## tetragonal Mn₃Ba₂As₂O₂ (I4/mmm), (100) surface, 7.8 Å thin film
DFT-HSE06 results
remark: not the ground state; doubtful
work function Φ: 3.06 eV

## CaBi2O4 (C2/m)
DFT-r2SCAN results
theoretical E_gap: 2.24 eV

## rhombohedral La₂PoH₄ (R3̄m), neutral Cu at an interstitial site (Cuᵢ), 49-atom cell, μ_i = μ_i(pure element)
DFT-PBEsol results
formation energy E_f: 1.26 eV

## SnTi₂, (101̄0)-oriented slab, about 8 Å thick, with gallium in place of the outermost tin
PBEsol+SOC results
work function Φ: 3.95 eV

## monoclinic Ga₂Pt₄Ca₃ (C2/m), (010) surface, 6.4 Å thin film
DFT-r2SCAN results
work function Φ: 3.74 eV

## TiTaAl4 (Cmcm)
MACE-MPA-0 (machine-learned potential) results
lowest ω_opt(Γ) (< 0 if imaginary): 103.4 cm-1

## C15 Mo₂Zr, Nb on the Zr site (Nb_{Zr}), site fraction 1/8
DFT-HSE06 results
near-Fermi-level density of states (DOS, window half-width ≈ 0.4 eV): 0.379 states/eV per atom

## AlGa₂Zr₆, (101̄0)-oriented slab, ≈13-Å-thick layer with the outermost Ga substituted by In, indices in the ordered crystal's lattice basis
N12 results
near-Fermi-level density of states (DOS, window half-width ≈ 0.2 eV): 1.354 states/eV per atom

## Ni3AuO (Pm-3m), neutral Au vacancy, 35-atom cell
r2SCAN+rVV10 results
near-Fermi-level density of states (DOS, window half-width ≈ 0.4 eV): 1.266 states/eV per atom

## tetragonal ZnPd₆Ta (P4/mmm)
DFT-PBEsol results
near-Fermi-level density of states (DOS, window half-width ≈ 0.4 eV): 0.503 states/eV per atom

## rhombohedral ZnPdMgSr (R3m), neutral Mg vacancy (V_{Mg}), 32-atom host supercell
DFT-r2SCAN results
near-Fermi-level density of states (DOS, window half-width ≈ 0.4 eV): 0.440 states/eV per atom

## PdRuF6 (R-3), Os substituting for Ru, 1 in 4
DFT (LDA) results
remark: doubtful: the cells may be in different spin or electronic states, so their differences needn't come from the stated change
near-Fermi-level density of states (DOS, window half-width ≈ 0.4 eV): 0.748 states/eV per atom
spin polarization near the Fermi level: -16.38 %
total spin moment per cell: 3.792 Bohr magnetons

## monoclinic Cu₂NiTi (P2₁/m)
SevenNet-0 (machine-learned potential) results
remark: doubtful: it relaxed to a cell whose proportions differ from the given one's by over 8%
lowest ω_opt(Γ) (< 0 if imaginary): 42.98 cm-1

## Al3GaTe10 (Cm)
r2SCAN+rVV10 results
ρ: 5.155 g/cc
average nearest-neighbor distance: 2.669 Å
a: 16.05 Å
unit-cell edge length b: 4.171 Å
lattice constant c: 13.73 Å
cell angle beta (conventional cell): 90.37 °

## cubic Fe₄HfMg (F4̄3m), Sc on the Hf site (Sc_{Hf}), site fraction 1/4
DFT-r2SCAN results
near-Fermi-level density of states (DOS, window half-width ≈ 0.4 eV): 0.782 states/eV per atom
spin polarization near the Fermi level: -51.12 %
total spin moment per cell: 33.91 Bohr magnetons
maximum atom-resolved spin moment: 2.496 Bohr magnetons

## Co3Ag2Al (C2/m)
DFT-r2SCAN results
magnetic moment per atom: 0.90 Bohr magnetons per atom